Computed values

[r2SCAN+D3(BJ)-ATM] double perovskite CaHe₂ZrF₆, Va(Zr)× center, supercell of 40 atoms (remark: doubtful: the cell's symmetry or starting geometry may have kept it from a lower structure): maximum local spin moment = 0.669 μ_B
[GAM] RaCuB2O5 [C2]: maximum local spin moment = 0.549 μ_B
[PBEsol+U] ilmenite CoMnO₃: maximum local spin moment = 3.057 μ_B
[PBEsol] chromium antimony trisulfide(001) [Pnma, No. 62], 18.8 Å thin film: maximum local spin moment = 2.770 μ_B
[HSE06] Sr2LaFe3O9 [P-3m1]: maximum local spin moment = 3.817 μ_B; vs expt.: Sr2LaFe3O9 (phase not stated): ordered moment 2.8 μB (for Fe, Fe5+ site, charge-ordered state, approximate, neutron diffraction)
[r2SCAN] elpasolite-type K2LiFeF6 [Fm-3m]: maximum local spin moment = 4.162 μ_B
[r2SCAN] CuTa2O6 [Imm2]: maximum local spin moment = 0.665 μ_B
[LDA+SOC] NbMoCo₄(101̄0) [P3̄m1, No. 164], 4.0 Å thin film (remark: doubtful): maximum local spin moment = 0.734 μ_B
[r2SCAN+rVV10] Ta₂NbVN₄(112̄0) [P6̄m2, No. 187], 7.2 Å thin film (remark: doubtful): maximum local spin moment = 1.206 μ_B
[PBEsol] La3FeAl2O9 [P-3m1]: maximum local spin moment = 3.856 μ_B
[AM05] Zr₂CoPt₃Si₄ [P4̄m2, No. 115] (remark: doubtful): maximum local spin moment = 0.001 μ_B
[PBEsol] SrRh₂O₆(112̄0) [P3̄1m, No. 162], 5.2 Å thin film: maximum local spin moment = 0.000 μ_B
[HSEsol] Mn6ZnGeN2 [P4/mmm]: maximum local spin moment = 3.543 μ_B
[r2SCAN] zinc-blende Si₀.₅Ge₀.₅ [F4̄3m, No. 216], Na(Si) center, 1 out of 27: maximum local spin moment = 0.154 μ_B
[r2SCAN] EuZnSbF, (100) surface slab, ca. 8 Å thick, outermost antimony exchanged for arsenic: maximum local spin moment = 6.589 μ_B
[r2SCAN] Al4GeSiO10 [Amm2], neutral Al vacancy (site 1 of 2), 48-atom cell: maximum local spin moment = 0.685 μ_B
[AM05] NbVAu₁₀ [C2/m, No. 12] (remark: not the ground state): maximum local spin moment = 2.248 μ_B
[r2SCAN] Ag2Cr2SiS6 [C2/m], (010) surface, 10.2 Å film (remark: not the ground state): maximum local spin moment = 2.858 μ_B
[SOGGA11-X] chalcopyrite-type CuPN₂, Mo(P) center, Mo doping level: 6.25% (remark: doubtful: differences from other cells or methods may come from unequal k-meshes, smearings or other settings): maximum local spin moment = 0.852 μ_B
[r2SCAN] Ba₂SrFeO₆(100) [I4/m, No. 87], 5.9 Å thin film: maximum local spin moment = 2.213 μ_B
[r2SCAN] potassium manganese fluoride, (100) surface slab, approximately 9 Å thick (remark: not the ground state): maximum local spin moment = 4.416 μ_B
[B3LYP] YScCuS₂Te₂O₁₄ [P1, No. 1]: maximum local spin moment = 0.718 μ_B
[PBEsol] FePdNi(100) [I4mm, No. 107], 3.9 Å thin film (remark: doubtful: the result may have an error that comes from the set-up or the analysis): maximum local spin moment = 2.959 μ_B
[r2SCAN] Na₂MgCoF₆ [R3, No. 146]: maximum local spin moment = 2.695 μ_B
[r2SCAN+rVV10] Cs₂CuMnCl₆(100) [I4/mmm, No. 139], 10.8 Å thin film: maximum local spin moment = 4.269 μ_B
[r2SCAN] copper niobate(100) [P1̄, No. 2], 3.6 Å thin film (remark: not the ground state): maximum local spin moment = 0.674 μ_B
[r2SCAN] rock-salt barium oxide [Fm3̄m, No. 225], Si(O) center, Si doping level: 3.7% (remark: doubtful): maximum local spin moment = 1.075 μ_B
[rMGGAC] Al8P7As [Amm2], neutral P vacancy (site 2 of 5), 32-atom cell: maximum local spin moment = 0.065 μ_B
[HSE12s] MnAsSe4 [P-1]: maximum local spin moment = 3.914 μ_B
[SCAN+rVV10] MnS2 [P-3m1], sheet, 3 layers: maximum local spin moment = 3.141 μ_B
[LAK] Cs₂LiMnH₆ [P3̄, No. 147]: maximum local spin moment = 2.104 μ_B
[r2SCAN] strontium orthostannate [P4₂/ncm, No. 138], Ru(Sn) center, 1 out of 4 (remark: doubtful): maximum local spin moment = 1.250 μ_B